Simulation summary

According to r2SCAN+rVV10, the reaction O-SnBr3* + H2O → O-SnBr2(OH)* + HBr (co-reactant's ligand exchange; following O-H* + SnBr4 → O-SnBr3* + HBr; the grafted Sn is bonded to one O and one OH of the surface) on hydroxylated rutile SnO2(110), with 4.7 terminal OH and 4.7 bridging OH per nm² (1.29 nm² cell) (remark: sensitive to the slab's thickness) has a R(H-Br) in the transition-state geometry, new bond of 1.58 Å, a R(Sn-O) in the transition-state geometry, new bond of 2.11 Å, a transition-state interatomic distance of the O–H bond broken in the reaction of 1.38 Å, a transition-state interatomic distance of the Sn–Br bond broken in the reaction of 3.51 Å and a lower bound on the imaginary vibrational wavenumber of the transition state of 147 cm-1.